DFT results

Task: estimate the r²SCAN result for Si DB with Si_2O backbonding near the SiO$_{2}$/Si(001) interface (d$_{int}$ = 1.3 Å (in Si, from interface #1)) (remark: one site in one model; one charge is only metastable; the same calculation in HSE06 failed its lab check).
Answer: (0/-1) charge transition level above the Si VBM 0.97 eV

Task: estimate the HISS result for a silicon dangling bond with one oxygen and two silicon neighbors close to the interface of a HfO$_{2}$/SiO$_{2}$ bilayer on Si(001) (model 2) (0.6 Å inside the Si from interface 4, where its bottom (001) surface meets SiO$_{2}$) (remark: one site in one model; the same calculation in HSE06 failed its lab check).
Answer: (+1/0) charge transition level above the Si VBM 0.31 eV

Q: What does HISS give for H_i in the interfacial region of HfO$_{2}$ on Si(001) (0.3 Å into the Si from interface 1, the upper (001) face of Si against HfO2, bonded to 1 O at charge +1, bonded to 2 Hf at charge -1) (remark: one site in one model; one charge is only metastable; its depth differs with its charge; the same calculation in HSE06 missed its lab check)?
A: The (+1/-1) charge transition level above the Si VBM is 1.67 eV.

Q: What does HSE give for nitrogen vacancy near the Si$_{3}$N$_{4}$/Si(001) interface (a-Si$_{3}$N$_{4}$ side, 3.3 Å from interface 2, site with 3 Si nearest neighbors) (remark: one site in one model; this method missed its lab check)?
A: The (0/-1) charge transition level above the Si VBM is 0.00 eV, the trap level depth E$_{c}$ − E$_{t}$ for the 0/-1 transition, relative to E$_{c}$ of silicon is 1.13 eV, the (0/-1) charge transition level above the VBM of amorphous Si$_{3}$N$_{4}$ is 1.51 eV and the (0/-1) charge transition level below the CBM of amorphous Si$_{3}$N$_{4}$ is 2.94 eV.

Task: estimate the TASK result for oxygen vacancy near the Si$_{4}$O$_{5}$N$_{2}$/Si(001) interface (a-Si$_{4}$O$_{5}$N$_{2}$ side, 2.8 Å from interface 1, site with 2 Si nearest neighbors) (remark: one site in one model; one charge is only metastable; the same calculation in HSE06 missed its lab check).
Answer: (+2/+1) charge transition level above the Si VBM -0.71 eV